First-principles data

Stillinger-Weber (force field) predicts that ordered Hg0.4Cd0.6Se0.8Te0.2 (space group Imm2, No. 44) has an atomic volume of 29.0 Å^3/atom.
r2SCAN gives CsRbNaAs (space group P63mc) (at 1 GPa) an atomic volume of 35.9 Å^3/atom.
PBEsol predicts that Pt3ZrGe2Si2 (space group Pm, No. 6) has an atomic volume of 16.9 Å^3/atom.
HSEsol predicts that MnFePdNi5 (space group Amm2) has an atomic volume of 11.6 Å^3/atom.